Simulation summary

Crystal  Space group  System  Theory  Remark  Valence band maximum below the vacuum level [eV]
ordered Mg$_{0.5}$Zn$_{0.5}$S(010)  Pnma  d$_{slab}$ = 5.5 Å  r2SCAN+D3(BJ)-ATM  -  5.87
Sn$_{4}$AuRb$_{3}$(100)  Pmmn  d$_{slab}$ = 17.7 Å  DFT-r2SCAN  -  3.13
Ni4ZnO5  Immm  (001) surface, 21.9 Å film  DFT-HSE06  not the ground state  5.13
YAsSe  Pnma  (010) surface, 3.9 Å film  DFT-HSE06  -  5.56
IrCs$_{3}$H$_{6}$(110)  Fm$\bar{3}$m  d$_{slab}$ = 12.7 Å  DFT-r2SCAN  -  3.18
MgBi2O6  P42/mnm  (001) surface, 19.6 Å film  DFT (LDA)  -  6.78
Ga$_{3}$In$_{2}$P$_{2}$Sb$_{3}$(010)  Cm  d$_{slab}$ = 6.4 Å  DFT-PBEsol  -  4.93
YLi$_{3}$As$_{2}$(10$\bar{1}$0)  P$\bar{3}$m1  d$_{slab}$ = 10.9 Å  HSEsol  -  4.22
Ca2Hf3O8  C2/m  (100) surface, 10.5 Å film  DFT-HSE06  -  5.11
Hg3Zn2Te5  R3m  (11-20) surface, 4.5 Å film  DFT-PBEsol  -  5.17
Cu$_{2}$TeBr$_{6}$  R$\bar{3}$  nanosheet, 1 layer thick  rVV10  -  5.95
LiInSe2  R-3m  (10-10) surface, 6.7 Å film  HSEsol  -  6.42